Formula  Space group  System  Method  Remark  Highest zone-center phonon frequency [cm⁻¹]
Rb2GaH5  I4mm  -  HISS  without LO-TO splitting  1794
HfIn3N4  Pm-3m  ε_biax = +0.8% in the (110) plane  r2SCAN  without LO-TO splitting  480